| Formula | Space group | Method | Result |
|---|---|---|---|
| InPb<sub>2</sub> | No. 139 | PBEsol | crystal density 10.20 g/cc; average nearest-neighbor distance 3.392 angstrom; lattice constant a 3.392 angstrom; cell length c 14.98 angstrom; average Pb-site bond length (12 nearest neighbors) 3.449 angstrom |
| TiFe<sub>3</sub> | No. 221 | PBEsol | crystal density 7.804 g/cc; average nearest-neighbor distance 2.531 angstrom; lattice constant a 3.579 angstrom; average Ti-site bond length (12 nearest neighbors) 2.531 angstrom |